Calculated properties

Formula	Space group	System	Functional	Remark	Result
a shorted capacitor of polar (Pca21) Hf0.5Zr0.5O2 (001) between O-ended RuO2(100) electrodes	-	8 cation planes thick, ordered alloy, rutile RuO2 strained to fit the film, abrupt single-domain model, polarization counted from cubic fluorite, with 1 O removed for each outermost cation at its top interface, polarized away from the top interface, at the interface that the polarization points away from	r²SCAN+rVV10	not checked against measurements; an electrode reconstructed; the film reconstructed here	number of contacts per unit area between film O and electrode Ru atoms 1.3 per nm²; shortest O(film)–Ru(electrode) distance 2.25 Å; average O(film)–Ru(electrode) bond length 2.25 Å; number of contacts per unit area between film Hf and electrode Ru atoms 7.6 per nm²; shortest Hf(film)–Ru(electrode) distance 2.62 Å; average Hf(film)–Ru(electrode) bond length 3.26 Å
monoclinic hafnium(IV) oxide	No. 14	complex formed by a magnesium dopant on a hafnium site and a zirconium dopant on a hafnium site (MgHf–ZrHf), charge -1, spin 1/2, about C1 symmetry, nucleus: Hf with 7 O at 2.03 to 2.21 Å, 2.16 Å from the atom with the most spin	PBEsol on HSE06 geometries	this charge is never the stable one; the isotropic part lacks core polarization	isotropic component of the ¹⁷⁷Hf hyperfine tensor -15.2 MHz; ¹⁷⁷Hf dipolar HFC A_dip (A∥ = A_iso + 2A_dip) -0.52 MHz
the product complex of the gas-phase ligand exchange MoH2(EtCp)2 + SiH2Cl2 → MoH(EtCp)2Cl + SiH3Cl	-	singlet	PW6B95-D3(BJ)//ωB97X-D3(BJ)	not checked against measurements	enthalpy relative to the separated reactants at 298 K -5.3 kJ/mol
Si0.5Ge0.5(100)-(2×1), with one Cl on each dimer atom	-	etch step (*Ge)SiCl3 + Cl(g) → *Ge• + SiCl4(g) (Cl• breaking the last Si-Ge back bond, from the Si side; once the site has reacted with 2 Cl2), at a site where one Si atom starts bonded to Cl at 2.07, Cl at 2.07, Cl at 2.09, Cl at 2.68, Ge at 2.55 Å, 1.22 nm² cell	HSE06-D3(BJ)//r²SCAN+rVV10	this method missed its lab check on barriers; includes the strain of a crowded layer; one random arrangement of the alloy; semilocal DFT tends to lower or remove radicals' barriers; without the halogen atom's spin-orbit coupling	transition-state energy vs. reactants at infinite separation 0.24 eV
Zn/Ge co-substituted wurtzite AlN with cation-site fractions of 25% Zn and 25% Ge	-	zero pressure, single Al24Zn12Ge12N48 SQS realization, uniform (no nucleation or domain walls) switching through the layered hexagonal structure	HSE06 on r²SCAN+rVV10 geometries	-	calculated band gap (at the transition state) 1.87 eV
antipolar orthorhombic (Pbca) Hf0.5Zr0.5O2 with Sc on 6.25% of the cation sites and W on 3.12% of the cation sites	-	stress-free, one quasi-random Zr15Hf14Sc2WO64 cell	DFT (r2SCAN)	not checked against measurements	total energy relative to the ferroelectric orthorhombic phase (Pca21) -9.8 meV per formula unit
bare cubic TaN(100), distorted	-	C atom (bonded to 3 H and S) of intact adsorbed MeSH, coverage 0.65 per nm²	RPBE ΔSCF on r²SCAN+rVV10 geometries	not checked against measurements; the thin slab distorts; the surface is metastable, as it has a lower form; the slab is probably too thin, so it may be 0.4 eV off	core-level C 1s binding-energy shift (relative to C bonded to 3 H and S in gaseous MeSH, after adding the adsorbate-free surface's work function) -2.29 eV
gaseous SeCl3	-	name: selenium trichloride	binary-encounter-Bethe (BEB) theory on Hartree-Fock orbitals with an ωB97M-V threshold	this method missed its lab check	peak value of the total electron ionisation cross-section Q_ion 12.8 Å²
wz-ZnO alloyed with S at an anion fraction of 8.33%	-	fully relaxed Zn48O44S4 supercell	DFT (PBEsol)	the same calculation in r2SCAN+rVV10 missed its lab check	in-plane optical dielectric constant (perpendicular to c) 5.32; high-frequency dielectric constant parallel to the c axis 5.48
NO adsorbed on Al/Ru-terminated RuAl(110)	-	lateral cell area: 1.01 nm²	RPBE//rev-vdW-DF2	not checked against measurements; lies above a mixture of thinner and denser layers in rev-vdW-DF2	mean energy of adsorption per adsorbed species at 14.8 nm⁻² (more negative = stronger binding, zero = unbound) -1.04 eV
amorphous In-Ga-Zn oxide (In:Ga:Zn = 4:2:3)	-	random O atom, defect-free	r²SCAN with a full core hole	such values missed their lab check; a learned potential made the glass	onset energy E_onset of the O K absorption edge at 0.25 Mb (average of 48 site values, 1 eV broadening, calibrated against the measured ZnO peak) 531.90 eV; lower end of the range of oxygen K-edge onsets across 48 sites (defined at 0.25 Mb, 1 eV spectral broadening, energy axis calibrated with the measured ZnO peak) 531.11 eV; O K-edge XANES onset energy (maximum across 48 sites, 0.25 Mb cross-section criterion, 1 eV broadening, energy scale aligned with the measured ZnO peak) 532.92 eV; 1σ(E_onset) for O K-edge absorption over 48 sites 0.48 eV; onset energy of oxygen K-shell absorption (0.25 Mb crossing, 1 eV spectral broadening, calibrated with the measured ZnO peak, average of the 4 atoms with bonds to 2 In and 1 Ga) 531.79 eV
NH3* → NH2* + H* on the Si-terminated Mo5Si3(110) surface	-	-	harmonic transition-state theory on optB88-vdW//rev-vdW-DF2	the same calculation in rev-vdW-DF2 missed its lab check on barriers	200 °C forward rate constant, log10(k/s⁻¹) 3.7; 300 °C forward rate constant, log10(k/s⁻¹) 5.2; 400 °C forward rate constant, log10(k/s⁻¹) 6.2; log10(k_rev/s⁻¹) at 300 °C, per site at unit coverages -2.3; log10 of the reactive sticking probability at 300 °C -3.0
SiH2I adsorbed on Si-terminated Mo3Si(110) precovered with 3.0 CO per nm²	-	1.35 nm² cell	optB88-vdW//rev-vdW-DF2	the same calculation in rev-vdW-DF2 missed its lab check on clean surfaces; an adsorbed state may be short-lived	formation energy relative to SiH4(g), HI(g) and H2(g) -2.01 eV
bixbyite diindium trioxide	-	complex formed by a nitrogen dopant on an oxygen site and a zinc dopant on an indium site (NO–ZnIn), charge +1, spin 1/2, on the In site with 6 O at a mean 2.19 Å, about C1 symmetry, nucleus: O with 1 N at 1.37 Å, 1 Zn at 2.15 Å and 1 In at 2.49 Å, 1.37 Å from the atom with the most spin	hybrid DFT (HSE06)	-	isotropic hyperfine parameter a for ¹⁷O -29.4 MHz; anisotropic ¹⁷O hyperfine coupling constant b (A∥ = a + 2b) -44.3 MHz; oxygen-17 quadrupole coupling constant (QCC) -11.0 MHz; asymmetry parameter of the electric-field-gradient (EFG) tensor 0.76; spin density integrated over the atom's Voronoi cell 0.243 electrons; local s-channel spin population (PAW-sphere projection) 0.005 electrons
carbon	No. 227	complex formed by a substitutional aluminum impurity and a substitutional magnesium impurity (AlC–MgC), minimum-energy configuration at every charge state	hybrid DFT (HSE06)	-	thermodynamic transition level ε(0/-1) relative to the valence band maximum at a hydrostatic volumetric strain of -1.5% 1.515 eV; thermodynamic transition level ε(0/-1) relative to the valence band maximum at a hydrostatic volumetric strain of +1.5% 1.491 eV; ε(0/-1) − E_VBM at -2% (001) biaxial strain, lowest-energy orientation 1.489 eV; ε(0/-1) − E_VBM at +2% (001) biaxial strain, lowest-energy orientation 1.296 eV; ε(0/-1) − E_VBM for the lowest-energy orientation under [110] uniaxial stress at -1% strain 1.443 eV; ε(0/-1) − E_VBM for the lowest-energy orientation under [110] uniaxial stress at +1% strain 1.458 eV
gaseous SiEt(NMe2)2	-	name: bis(dimethylamido)(ethyl)silicon	binary-encounter-Bethe (BEB) theory on G0W0 levels//ωB97X-D3(BJ)	not checked against measurements	total ionisation cross section σ_ion for 50 eV electrons 26.2 Å²; total ionisation cross section σ_ion for 70 eV electrons 27.4 Å²; total ionisation cross section σ_ion for 100 eV electrons 26.4 Å²; total ionisation cross section σ_ion for 200 eV electrons 20.6 Å²; total ionisation cross section σ_ion for 500 eV electrons 11.9 Å²; total ionisation cross section σ_ion for 1000 eV electrons 7.17 Å²
parallel bilayer WSi2N4, AbBcBbA BcCaCcB → AbBcBbA CaAbAaC sliding	-	compressive normal stress of 2 GPa across the layers, letters run bottom to top, capital letters denote anions	optB86b-vdW	not checked against measurements; this method probably binds layers somewhat too strongly	sliding barrier ΔE 19.03 meV per unit cell; interlayer sliding barrier per unit area 2.598 meV/Å^2
clean GaN(10-10) surface	-	surface Ga atom (bonded to 3 N, and to O of the adsorbate; level with the adsorbate-free surface's top heavy atom) beside intact adsorbed iPrOH, adsorbed at an areal density of 1.01/nm²	PBEsol ΔSCF on r²SCAN+rVV10 geometries	its lab check passed, but had no case like this; its calibration, in a metal, may not carry over; at best metastable, as a reacted form is lower	Ga 2p3/2 binding energy (referenced to the vacuum level of the adsorbate-free surface, calibrated to one measured line) 1121.79 eV
orthorhombic (Pca2_1) ZrO2(111) ferroelectric capacitor with Ru(0001) electrodes at zero bias	-	6 cation planes thick, hcp Ru strained to fit the film, abrupt single-domain model, polarization counted from cubic fluorite, with 1 O added for each outermost cation at its top interface	TASK on r²SCAN+rVV10 geometries	not checked against measurements; such voltages were far off in lab checks, mostly with the wrong sign	built-in potential at zero displacement field (top minus bottom electron barrier) 0.66 V
alpha-aluminum(III) oxide	-	molybdenum interstitial defect (Mo_{i}), total magnetic moment 1 μB for q = -1 and 0 μB for q = -2	DD-r²SCAN	one charge is never the lowest (negative U); such values missed their lab check	emission FWHM at 0 K for electron capture in charge state -1 0.70 eV; emission FWHM at 0 K for hole capture in charge state -2 0.70 eV
Cl loss from SiCl4* to give SiCl3* and Cl* on the Si-terminated (10-12) facet of NbSi2 already carrying 16.3 F adatoms per nm²	-	lateral cell area: 1.53 nm²	r²SCAN+rVV10//rev-vdW-DF2	the same calculation in rev-vdW-DF2 missed its lab check on clean surfaces' barriers; the layer has a lower arrangement that the search missed; the barrier may be too high, as the path starts above the reactants' lowest state; the surface itself rearranges; counts from the reactant's rearranged layer; the top may be too high, as its layer is in a higher form than the reactant's; may include a further rebuilding of the surface	saddle-point energy with respect to the gaseous reactant 3.17 eV; ΔE_TS relative to the clean surface (gas-phase reference for both) 3.05 eV
a Si dangling bond (backed by two Si and one O) near the interface of HfSiO4 on Si(001)	-	0.6 Å into the Si from interface 2, the lower (001) face of Si against HfSiO4, total charge 0, reaction: Si• + HCl → Si-Cl + H	RPBE	one path at one site in one model; the released atom ends up bonded, not free; an end point may not be fully relaxed; not checked against measurements	initial-state energy relative to the isolated neutral dangling bond and gas-phase HCl 1.44 eV
the aqueous reaction HF + Sn(OH)3(NHSnF3) → SnF4 + Sn(OH)3(NH2)	-	undissociated molecules at 1 mol/L in pure water, no explicit solvent	DLPNO-CCSD(T)/CBS//B3LYP-D4 plus ωB97M-V/SMD solvation	checked against only a few measurements; the continuum hydrates HF too weakly	Δ_rG(25 °C) -1.8 kJ/mol
pre-reactive complex for the protonolysis reaction WBr3F2 + HF → WBr2F3 + HBr in the gas phase	-	doublet state	PW6B95-D3(BJ)//ωB97X-D3(BJ)	not checked against measurements; strong spin-orbit coupling is left out	enthalpy relative to the separated reactants at 298 K -42.9 kJ/mol
hydroxylated α-cristobalite SiO2(101) (single silanols, 4.9 OH/nm²)	-	band of the Si-O stretch of O bonded to Hf and Si (one mode per cell) at the reacting site before the step O-Hf(C5H5)(OH)2* + H2O → O-Hf(OH)3* + CpH (earlier: HfCp(NMe2)3 binds at O-H and loses NMe2 as HNMe2, then H2O replaces the grafted group's NMe2 with OH, releasing HNMe2 (twice)), A_cell = 1.6 nm²	rev-vdW-DF2	-	mean bond length ⟨r⟩ of the stretching bonds 1.611 Å
bare molybdenum (110) substrate	-	band of the rock of CH2 bonded to C and three Mo (one mode per cell) at the reacting site after the step ZnEt2 → ZnEt* + Et*, A_cell = 1.1 nm²	rev-vdW-DF2	not checked against measurements; the product may have lower forms	I_IR per cell (E ⊥ surface) 0.0 km/mol
ZnS	F-43m	Te on S's site at the intrinsic stacking fault on (111), charge 0	HSE06 on r²SCAN geometries	not checked against measurements	segregation energy at the site closest to the fault plane (negative = bound) 0.002 eV; minimum segregation energy among sites near the fault, negative if attractive -0.001 eV
non-crystalline In–Ga–Zn oxide with [In]:[Ga]:[Zn] = 2:3:1	-	O atom (neighbours Ga at 1.86 Å (which has 4 O), In at 2.08 Å (5 O), In at 2.09 Å (6 O)), quenched structure 5, no defects, broadening of 1 eV, energy axis shifted so the ZnO peak matches experiment	r²SCAN with half a core hole	not checked against measurements; a learned potential made the glass	maximum cross-section σ_max of the 1st of 3 O K-edge absorption peaks 0.86 Mb; σ_abs at O K-edge peak 2 of 3 1.12 Mb; maximum cross-section of the 3rd of 3 peaks in the O K-edge absorption spectrum 0.52 Mb
4H-carborundum	-	calcium dopant on a silicon site (CaSi), 4H polytype, charge -1, spin 1/2, on the quasi-cubic site of Si, about Cs symmetry, nucleus: Si with 4 C at 1.87 to 1.89 Å, 3.21 Å from the atom with the most spin	r²SCAN on HSE06 geometries	rough, as it's sensitive to the k-mesh; the isotropic part lacks core polarization	isotropic ²⁹Si hyperfine parameter A_iso -5.02 MHz; axial component b of the ²⁹Si hyperfine tensor (A∥ = a + 2b) -0.74 MHz
La:ZrO2 in the antipolar Pbca phase, 6.25 cation% La, with compensating V_O on 1.56% of O sites	-	epitaxially strained to the (111) plane of the polar phase at +2% biaxial strain, in its own lowest-energy orientation, single Zr30La2O63 SQS	r²SCAN+rVV10	not checked against measurements	pseudocubic short-axis length 5.108 Å; length of the middle pseudocubic axis 5.161 Å; largest of the three pseudocubic cell lengths 5.327 Å
non-crystalline In–Ga–Zn oxide with [In]:[Ga]:[Zn] = 2:1:3	-	In atom (bonded to 6 O; 2.53 Å from the defect) at interstitial H (charge +1; as a hydroxyl; nearest metals Zn at 2.4 Å, Zn at 2.4 Å, In at 2.5 Å, In at 2.6 Å and In at 2.7 Å)	DFT (r2SCAN)	not checked against measurements; a learned potential made the glass; without the cell's charged background, about 0.2 eV higher per unit of positive charge; with the core hole its sign may differ	In 1s binding energy shift without final-state effects, relative to the In average in the defect-free film 0.02 eV; ΔE_B(In 1s, initial state) with respect to the same site in the defect-free cell 0.25 eV
subsurface interstitial F under the Nb(110) surface	-	1.6 F atoms/nm², most stable site up to 2.15 Å deep	RPBE on rescaled rev-vdW-DF2 geometries	the same calculation in rev-vdW-DF2 missed its lab check on pure metals	solution energy E_sol of F relative to HF(g) − ½ H2(g) (E_sol < 0 exothermic) 2.09 eV; ΔE relative to on-surface F 3.80 eV